* double perovskite Ba2MgO6W (Fm-3m): r2SCAN meta-GGA max. polar LO freq. 702 cm^-1